Calculated properties

a GeSi3Ti2(110) slab [C2221, No. 20] (outermost layer 2 Si, subsurface 2 Ti) was studied in r²SCAN, where its outward relaxation of surface Si atoms relative to the slab center equals -0.67 Å. Within r²SCAN with HSE06 band edges, a vacancy on the La sublattice (V_{La}) in perovskite LaO3Tm is found to have a FWHM at 300 K of the luminescence from electron capture by a centre of charge -2 of 0.65 eV. Within r²SCAN, a substitutionally disordered alloy of Ti0.5Zr1.5S [Pnnm, No. 58] is found to have an E_f of -1.21 eV/atom. Within r²SCAN, a Cu2O2S2Sr2Zn(101) slab [I4/mmm, No. 139] (outermost layer half a plane of ZnO, subsurface S, from the bulk band edges) is found to have an E_vac − E_VBM of 4.10 eV. Within r²SCAN, a RuV3Zr2(0001) slab [P63/mmc, No. 194] (outermost layer Zr, subsurface 3 V) is found to have a work function Φ of 2.97 eV. Within DD-RSH-CAM, F replacing O (F_{O}) in O25P6Si5 [R-3, No. 148] (Wyckoff position 18f (0.06, 0.21, 0.96)) is found to have a (+1/-1) transition level above the valence band of 7.00 eV and a (+1/-1) transition level below the conduction band of 3.92 eV. The (001) surface of RbBaMnO4 [Pnma] (ending in Ba over 2 O) was studied in r²SCAN+U, where its surface formation energy equals 0.52 J/m^2. Within r²SCAN with HSE06 band edges, Al replacing Zn (Al_{Zn}) in wurtzite-stannite Cu2GeS4Zn [Pmn21, No. 31] (at the allowed chemical potentials that minimize its formation energy) (remark: further charges may be stable) is found to have a formation energy with the Fermi level at midgap of 0.71 eV. Cl replacing O (Cl_{O}) in HfMo2O8 [P-31c, No. 163] (on the 12i (0.05, 0.36, 0.8) site) was studied in r²SCAN+rVV10 with HSE06 band edges (remark: further charges may be stable), where its no. of unpaired e⁻ (charge +1) equals 0.00 and its no. of unpaired e⁻ (charge 0) equals 1. Within r²SCAN, a random alloy of CaSn0.375Zr0.625O3 [Pnma] is found to have an E_f of -3.19 eV/atom. LiGeSbF6 [P3] was studied in r²SCAN+rVV10, where its energy cost of exfoliation per unit area (ΔE_exf) equals 23.5 meV/Å², its layer exfoliation energy (ΔE_exf) equals 71 meV atom⁻¹, its E_exf (unrelaxed layer) equals 36.6 meV/Å² and its ΔV_vac across the monolayer equals 1.91 eV. A vacancy on the Bi sublattice (V_{Bi}) in half-Heusler BiLaPd (at the allowed chemical potentials that minimize its formation energy) was studied in r²SCAN+rVV10 with HSE06 band edges (remark: further charges may be stable), where its defect formation energy at the valence band maximum (q = +3) equals 3.17 eV and its defect formation energy at the valence band maximum (q = +2) equals 2.46 eV. A dilute Ga solute in rock-salt VN [Fm-3m] was studied in r²SCAN (remark: it replaces V), where its ΔH_soln (at solute saturation) equals 1.54 eV and its volume change equals 1.7 Å³ per solute atom. Within HSE06, Ge on Zr's site next to Ti on Zr's site in monoclinic ZrO2 [P21/c] (remark: the host may rearrange around Ge_Zr–Ti_Zr(+2)) is found to have a (+2/+1) double donor level above the valence band of 0.34 eV and a (+2/+1) double donor level below the conduction band of 4.87 eV. Ni on Nb's site in KNb3O8 [Cmcm] (site 8f at 0 0.37 0.06) was studied in r²SCAN with HSE06 band edges (remark: further charges may be stable), where its (+3/+2) triple donor level above the valence band equals 0.53 eV, its (+3/+2) triple donor level below the conduction band equals 3.60 eV, its (+2/+1) double donor level above the valence band equals 1.20 eV, its (+2/+1) double donor level below the conduction band equals 2.92 eV, its (+1/0) donor level above the valence band equals 1.74 eV and its (+1/0) donor level below the conduction band equals 2.38 eV. A Ge self-interstitial (Ge_{i}) in GeS2 [I-42d, No. 122] was studied in DD-RSH-CAM, where its (+4/+2) transition level above the valence band equals 0.15 eV, its (+4/+2) transition level below the conduction band equals 4.27 eV, its (+2/0) transition level above the valence band equals 2.22 eV, its (+2/0) transition level below the conduction band equals 2.20 eV, its (0/-2) transition level above the valence band equals 3.17 eV and its (0/-2) transition level below the conduction band equals 1.25 eV.